DFT results

When a Zn atom (neighbours O at 1.86, 1.98, 2.03 and 2.08 Å; nearest metal Ga at 2.67 Å; 4.87 Å from the defect) at an O vacancy holding one H (charge 0; as H on metal; the missing O was bonded to 3 Ga; nearest metals Ga at 1.6 Å, Ga at 1.8 Å, Ga at 2.0 Å, Ga at 3.5 Å and Ga at 3.5 Å) in amorphous gallium-zinc oxide (5:1 Ga:Zn) is calculated with HSE06 on r2SCAN geometries (remark: not checked against measurements; a learned potential made the glass; the structure isn't a minimum in HSE06; the isotropic part lacks core polarization; this form is never the stable one in HSE06), the isotropic ⁶⁷Zn hyperfine coupling is 12.7 MHz, the principal ⁶⁷Zn hyperfine value (smallest in size) is 11.9 MHz, the principal ⁶⁷Zn hyperfine value (middle in size) is 12.2 MHz and the principal ⁶⁷Zn hyperfine value (largest in size) is 13.9 MHz. We ran r2SCAN on a Zn atom (neighbours O at 1.92, 1.98, 1.98 and 2.00 Å; H at 1.70 Å; nearest metal Zn at 2.83 Å; 1.7 Å from the defect) at interstitial H (charge 0; as H on metal; nearest metals Zn at 1.7 Å, In at 2.3 Å, In at 2.5 Å, In at 3.1 Å and Zn at 3.2 Å) in amorphous In-Ga-Zn oxide (In:Ga:Zn = 5:1:6) (remark: a learned potential made the glass; the structure isn't a minimum in HSE06; the isotropic part lacks core polarization; this form is never the stable one in HSE06) and found that its isotropic ⁶⁷Zn hyperfine coupling is -59.8 MHz, its principal ⁶⁷Zn hyperfine value (smallest in size) is -37.2 MHz, its principal ⁶⁷Zn hyperfine value (middle in size) is -64.6 MHz and its principal ⁶⁷Zn hyperfine value (largest in size) is -77.7 MHz. We ran LAK on r2SCAN geometries on a Zn atom (neighbours O at 1.91, 1.95, 2.03 and 2.03 Å; H at 1.78 Å; nearest metal In at 2.91 Å; 1.78 Å from the defect) at an O vacancy holding two H (charge +1; as two H on metals; the missing O was bonded to 3 In and 1 Zn; nearest metals In at 2.0 Å, Zn at 2.1 Å, In at 2.3 Å, In at 2.5 Å and Zn at 3.6 Å) in amorphous indium gallium zinc oxide with an atomic ratio of In:Ga:Zn = 2:1:2 (remark: a learned potential made the glass; the structure isn't a minimum in HSE06; the isotropic part lacks core polarization; this form is never the stable one in HSE06) and found that its isotropic ⁶⁷Zn hyperfine coupling is -55.9 MHz, its principal ⁶⁷Zn hyperfine value (smallest in size) is -36.3 MHz, its principal ⁶⁷Zn hyperfine value (middle in size) is -60.5 MHz and its principal ⁶⁷Zn hyperfine value (largest in size) is -71.1 MHz. We ran LAK on r2SCAN geometries on a Zn atom (neighbours O at 1.93, 1.97 and 2.03 Å; nearest metal Ga at 2.77 Å; 1.91 Å from the defect) at an O vacancy (charge +1; the missing O was bonded to 2 Ga and 2 Zn; nearest metals Ga at 1.9 Å, Zn at 1.9 Å, Zn at 2.5 Å, Zn at 3.0 Å and Ga at 3.1 Å) in amorphous gallium-zinc oxide (1:1 Ga:Zn) (remark: not checked against measurements; a learned potential made the glass; the isotropic part lacks core polarization; this form is never the stable one in HSE06) and found that its isotropic ⁶⁷Zn hyperfine coupling is 122 MHz, its principal ⁶⁷Zn hyperfine value (smallest in size) is 114 MHz, its principal ⁶⁷Zn hyperfine value (middle in size) is 117 MHz and its principal ⁶⁷Zn hyperfine value (largest in size) is 134 MHz. We ran r2SCAN on a Zn atom (neighbours O at 1.94, 2.01, 2.03 and 2.08 Å; H at 1.73 Å; nearest metal Ga at 2.72 Å; 1.73 Å from the defect) at interstitial H (charge 0; as H on metal; nearest metals Zn at 1.7 Å, Zn at 1.9 Å, Zn at 2.9 Å, Zn at 3.0 Å and Ga at 3.1 Å) in amorphous gallium-zinc oxide (1:2 Ga:Zn) (remark: a learned potential made the glass; the isotropic part lacks core polarization; this form is never the stable one in HSE06) and found that its isotropic ⁶⁷Zn hyperfine coupling is -49.8 MHz, its principal ⁶⁷Zn hyperfine value (smallest in size) is -37.9 MHz, its principal ⁶⁷Zn hyperfine value (middle in size) is -41.2 MHz and its principal ⁶⁷Zn hyperfine value (largest in size) is -70.4 MHz. When a Zn atom (neighbours O at 1.85, 1.90 and 2.00 Å; H at 1.81 Å; nearest metal Zn at 2.83 Å; 1.81 Å from the defect) at interstitial H (charge 0; as H on metal; nearest metals Zn at 1.8 Å, Zn at 1.8 Å, Zn at 2.1 Å, Zn at 2.4 Å and Ga at 3.0 Å) in amorphous indium gallium zinc oxide with an atomic ratio of In:Ga:Zn = 1:3:6 is calculated with LAK on r2SCAN geometries (remark: a learned potential made the glass; the structure isn't a minimum in HSE06; the isotropic part lacks core polarization; this form is never the stable one in HSE06), the isotropic ⁶⁷Zn hyperfine coupling is -24.6 MHz, the principal ⁶⁷Zn hyperfine value (smallest in size) is -13.5 MHz, the principal ⁶⁷Zn hyperfine value (middle in size) is -24.0 MHz and the principal ⁶⁷Zn hyperfine value (largest in size) is -36.2 MHz. We ran HSE06 on r2SCAN geometries on a Zn atom (neighbours O at 1.92, 1.97, 2.01 and 2.45 Å; nearest metal Zn at 2.93 Å; 3.8 Å from the defect) at an O vacancy holding one H (charge 0; as H on metal; the missing O was bonded to 2 Ga and 1 Zn; nearest metals Zn at 1.8 Å, Ga at 1.8 Å, Ga at 2.4 Å, Ga at 3.0 Å and Ga at 3.3 Å) in amorphous gallium-zinc oxide (2:1 Ga:Zn) (remark: not checked against measurements; a learned potential made the glass; the isotropic part lacks core polarization; this form is never the stable one in HSE06) and found that its isotropic ⁶⁷Zn hyperfine coupling is -12.5 MHz, its principal ⁶⁷Zn hyperfine value (smallest in size) is -11.9 MHz, its principal ⁶⁷Zn hyperfine value (middle in size) is -12.6 MHz and its principal ⁶⁷Zn hyperfine value (largest in size) is -12.9 MHz. We ran r2SCAN on a Zn atom (neighbours O at 1.89, 1.95, 2.07 and 2.30 Å; H at 1.79 Å; nearest metal Ga at 2.79 Å; 1.79 Å from the defect) at interstitial H (charge 0; as H on metal; nearest metals Zn at 1.8 Å, In at 2.4 Å, Zn at 2.5 Å, In at 2.9 Å and Ga at 3.2 Å) in reduced-density amorphous InGaZnO4 (ρ = 5.53 g cm⁻³) (remark: a learned potential made the glass; the isotropic part lacks core polarization; this form is never the stable one in HSE06) and found that its isotropic ⁶⁷Zn hyperfine coupling is -71.5 MHz, its principal ⁶⁷Zn hyperfine value (smallest in size) is -59.5 MHz, its principal ⁶⁷Zn hyperfine value (middle in size) is -67.4 MHz and its principal ⁶⁷Zn hyperfine value (largest in size) is -87.6 MHz. When a Zn atom (neighbours O at 1.90 and 1.95 Å; nearest metal Ga at 2.82 Å; 1.78 Å from the defect) at an O vacancy holding one H (charge 0; as H on metal; the missing O was bonded to 1 Ga and 3 Zn; nearest metals Zn at 1.8 Å, Ga at 1.8 Å, Zn at 2.9 Å, Zn at 3.4 Å and Zn at 3.4 Å) in amorphous indium gallium zinc oxide with an atomic ratio of In:Ga:Zn = 1:1:2 is calculated with HSE06 on r2SCAN geometries (remark: not checked against measurements; a learned potential made the glass; the isotropic part lacks core polarization; this form is never the stable one in HSE06), the isotropic ⁶⁷Zn hyperfine coupling is 273 MHz, the principal ⁶⁷Zn hyperfine value (smallest in size) is 260 MHz, the principal ⁶⁷Zn hyperfine value (middle in size) is 266 MHz and the principal ⁶⁷Zn hyperfine value (largest in size) is 293 MHz. When a Zn atom (neighbours O at 1.92, 1.93, 1.97 and 1.97 Å; nearest metal Ga at 2.93 Å; 4.37 Å from the defect) at an O vacancy holding one H (charge 0; as H on metal; the missing O was bonded to 2 In, 1 Ga and 1 Zn; nearest metals Zn at 2.1 Å, In at 2.2 Å, In at 2.2 Å, Ga at 2.2 Å and Zn at 3.4 Å) in amorphous In-Ga-Zn oxide (In:Ga:Zn = 2:1:3) is calculated with LAK on r2SCAN geometries (remark: not checked against measurements; a learned potential made the glass; the isotropic part lacks core polarization; this form is never the stable one in HSE06), the isotropic ⁶⁷Zn hyperfine coupling is -10.7 MHz, the principal ⁶⁷Zn hyperfine value (smallest in size) is -10.3 MHz, the principal ⁶⁷Zn hyperfine value (middle in size) is -10.6 MHz and the principal ⁶⁷Zn hyperfine value (largest in size) is -11.3 MHz. We ran HSE06 on r2SCAN geometries on a Zn atom (neighbours O at 1.90, 2.00, 2.07 and 2.07 Å; nearest metal In at 2.87 Å; 2.81 Å from the defect) at interstitial H (charge 0; as H on metal; nearest metals Zn at 1.9 Å, Zn at 2.8 Å, Zn at 3.0 Å, In at 3.0 Å and In at 3.1 Å) in amorphous indium-zinc oxide (5:1 In:Zn) (remark: a learned potential made the glass; the isotropic part lacks core polarization; this form is never the stable one in HSE06) and found that its isotropic ⁶⁷Zn hyperfine coupling is -6.6 MHz, its principal ⁶⁷Zn hyperfine value (smallest in size) is -6.4 MHz, its principal ⁶⁷Zn hyperfine value (middle in size) is -6.7 MHz and its principal ⁶⁷Zn hyperfine value (largest in size) is -6.8 MHz. When a Zn atom (neighbours O at 1.94, 2.02 and 2.02 Å; nearest metal Zn at 2.88 Å; 1.87 Å from the defect) with the most spin in its sphere at an O vacancy (charge +1; the missing O was bonded to 2 In and 2 Zn; nearest metals Zn at 1.9 Å, Zn at 2.0 Å, In at 2.4 Å, In at 2.5 Å and Ga at 3.3 Å) in amorphous In-Ga-Zn oxide (In:Ga:Zn = 2:1:1) is calculated with HSE06 on r2SCAN geometries (remark: not checked against measurements; a learned potential made the glass; it may ionize in a larger cell; the isotropic part lacks core polarization; this form is never the stable one in HSE06), the isotropic ⁶⁷Zn hyperfine coupling is 367 MHz, the principal ⁶⁷Zn hyperfine value (smallest in size) is 360 MHz, the principal ⁶⁷Zn hyperfine value (middle in size) is 360 MHz and the principal ⁶⁷Zn hyperfine value (largest in size) is 382 MHz. We ran HSE06 on r2SCAN geometries on a Zn atom (neighbours O at 1.93, 1.97 and 2.03 Å; nearest metal Zn at 2.89 Å; 1.68 Å from the defect) with the most spin in its sphere at an O vacancy (charge +1; the missing O was bonded to 1 In and 3 Zn; nearest metals Zn at 1.7 Å, Zn at 1.9 Å, In at 2.1 Å, Zn at 2.5 Å and Ga at 3.6 Å) in amorphous indium gallium zinc oxide with an atomic ratio of In:Ga:Zn = 1:1:4 (remark: not checked against measurements; a learned potential made the glass; it may ionize in a larger cell; the isotropic part lacks core polarization; this form is never the stable one in HSE06) and found that its isotropic ⁶⁷Zn hyperfine coupling is 246 MHz, its principal ⁶⁷Zn hyperfine value (smallest in size) is 236 MHz, its principal ⁶⁷Zn hyperfine value (middle in size) is 240 MHz and its principal ⁶⁷Zn hyperfine value (largest in size) is 262 MHz. We ran LAK on r2SCAN geometries on a Zn atom (neighbours O at 1.87 and 1.89 Å; nearest metal Zn at 2.64 Å; 1.74 Å from the defect) with the most spin in its sphere at an O vacancy (charge +1; the missing O was bonded to 4 Zn; nearest metals Zn at 1.7 Å, Zn at 1.9 Å, Zn at 2.1 Å, Zn at 2.5 Å and Zn at 3.4 Å) in amorphous Ga-Zn oxide (Ga:Zn = 1:5) (remark: not checked against measurements; a learned potential made the glass; the isotropic part lacks core polarization; this form is never the stable one in HSE06) and found that its isotropic ⁶⁷Zn hyperfine coupling is 210 MHz, its principal ⁶⁷Zn hyperfine value (smallest in size) is 197 MHz, its principal ⁶⁷Zn hyperfine value (middle in size) is 203 MHz and its principal ⁶⁷Zn hyperfine value (largest in size) is 228 MHz. When a Zn atom (neighbours O at 1.87, 1.93 and 1.99 Å; nearest metal Ga at 3.06 Å; 2.1 Å from the defect) at an O vacancy holding one H (charge 0; as H on metal; the missing O was bonded to 2 Ga and 1 Zn; nearest metals Zn at 2.1 Å, In at 2.1 Å, In at 2.5 Å, Ga at 3.2 Å and Ga at 3.6 Å) in amorphous indium gallium zinc oxide with an atomic ratio of In:Ga:Zn = 2:3:1 is calculated with LAK on r2SCAN geometries (remark: not checked against measurements; a learned potential made the glass; the isotropic part lacks core polarization; this form is never the stable one in HSE06), the isotropic ⁶⁷Zn hyperfine coupling is 14.1 MHz, the principal ⁶⁷Zn hyperfine value (smallest in size) is 8.3 MHz, the principal ⁶⁷Zn hyperfine value (middle in size) is 12.1 MHz and the principal ⁶⁷Zn hyperfine value (largest in size) is 21.9 MHz. When a Zn atom (neighbours O at 1.93, 2.02, 2.03 and 2.32 Å; H at 1.82 Å; nearest metal Ga at 2.96 Å; 1.82 Å from the defect) at an O vacancy holding one H (charge 0; as H on metal; the missing O was bonded to 1 In, 1 Ga and 1 Zn; nearest metals Zn at 1.8 Å, Ga at 1.8 Å, In at 2.5 Å, Ga at 3.1 Å and Zn at 3.2 Å) in amorphous indium gallium zinc oxide with an atomic ratio of In:Ga:Zn = 1:3:2 is calculated with LAK on r2SCAN geometries (remark: not checked against measurements; a learned potential made the glass; the isotropic part lacks core polarization; this form is never the stable one in HSE06), the isotropic ⁶⁷Zn hyperfine coupling is 28.4 MHz, the principal ⁶⁷Zn hyperfine value (smallest in size) is 26.0 MHz, the principal ⁶⁷Zn hyperfine value (middle in size) is 26.7 MHz and the principal ⁶⁷Zn hyperfine value (largest in size) is 32.3 MHz. We ran LAK on r2SCAN geometries on the metal with the most spin at interstitial H (charge 0; with a neutral H atom or a hole on O) in amorphous indium gallium zinc oxide with an atomic ratio of In:Ga:Zn = 4:1:1 (remark: a learned potential made the glass; the isotropic part lacks core polarization; such forms are almost never the stable ones; most sites ionize in HSE06) and found that its isotropic ⁶⁷Zn hyperfine coupling (mean over 4 sites where that is Zn) is -40.0 MHz, its isotropic ⁶⁷Zn hyperfine coupling (lowest of 4 sites where that is Zn) is -80.0 MHz, its isotropic ⁶⁷Zn hyperfine coupling (highest of 4 sites where that is Zn) is 22.0 MHz and its scatter (1σ) of the isotropic ⁶⁷Zn hyperfine coupling (over 4 sites where that is Zn) is 44 MHz. When the metal with the most spin at an O vacancy (charge +1) in amorphous In-Zn oxide (In:Zn = 1:2) is calculated with LAK on r2SCAN geometries (remark: not checked against measurements; a learned potential made the glass; the isotropic part lacks core polarization; such forms are almost never the stable ones; most sites may ionize in a larger cell), the isotropic ⁶⁷Zn hyperfine coupling (mean over 5 sites where that is Zn) is 174 MHz, the isotropic ⁶⁷Zn hyperfine coupling (lowest of 5 sites where that is Zn) is 97.0 MHz, the isotropic ⁶⁷Zn hyperfine coupling (highest of 5 sites where that is Zn) is 287 MHz and the scatter (1σ) of the isotropic ⁶⁷Zn hyperfine coupling (over 5 sites where that is Zn) is 78 MHz.